Simulation summary

Q: What does DFT-r2SCAN give for Sr3SnO4 (space group Pca21)?
A: The net magnetization is 0.0 Bohr magnetons per atom.

Task: estimate the DFT-r2SCAN result for tetragonal Ag1 As4 Ge2 In1 (space group I-4).
Answer: net magnetization 0.0 Bohr magnetons per atom

Task: estimate the DFT-r2SCAN result for monoclinic Cu4 Ru2 Si1 (space group Cm).
Answer: net magnetization 0.0 Bohr magnetons per atom

Task: estimate the DFT-r2SCAN result for Ni3Ga2Ge (space group C2/m).
Answer: net magnetization 0.0 Bohr magnetons per atom

Q: What does r²SCAN+U give for rhombohedral Cu1 In1 Mn1 O5 Zn2 (space group R3m)?
A: The net magnetization is 0.0 Bohr magnetons per atom.

Task: estimate the rev-vdW-DF2 result for triclinic Ag1 P1 S4 (space group P-1).
Answer: net magnetization 0.0 Bohr magnetons per atom

Q: What does r²SCAN+rVV10 give for orthorhombic O2 P2 Te1 (space group Pna21)?
A: The net magnetization is 0.0 Bohr magnetons per atom.

Task: estimate the r²SCAN+U result for triclinic As1 Co8 O28 P7 (space group P1) (remark: the magnetic order is undecided).
Answer: net magnetization 0.0 Bohr magnetons per atom

Task: estimate the DFT-r2SCAN result for orthorhombic O4 Sr1 Zn3 (space group Pmn21).
Answer: net magnetization 0.0 Bohr magnetons per atom

Q: What does DFT-r2SCAN give for cubic Gd1 V1 (space group Pm-3m) (remark: the magnetic order is undecided)?
A: The net magnetization is 3.7 Bohr magnetons per atom.

Task: estimate the HSE06+D3 result for Sc2SnSb2S8 (space group C2/m).
Answer: net magnetization 0.0 Bohr magnetons per atom

Q: What does DFT-r2SCAN give for RaRhCuH6 (space group P-6m2)?
A: The net magnetization is 0.0 Bohr magnetons per atom.

Q: What does r²SCAN+rVV10 give for ZrTa2O7 (space group Ima2)?
A: The net magnetization is 0.0 Bohr magnetons per atom.

Task: estimate the r²SCAN+rVV10 result for hexagonal Mo1 O7 Rh1 Ta1 (space group P63mc).
Answer: net magnetization 0.0 Bohr magnetons per atom

Task: estimate the r²SCAN+rVV10 result for orthorhombic Bi2 O5 Ru1 (space group Immm).
Answer: net magnetization 0.0 Bohr magnetons per atom

Q: What does r²SCAN+rVV10 give for orthorhombic Au1 Sr1 Te3 Y1 (space group Cmcm)?
A: The net magnetization is 0.0 Bohr magnetons per atom.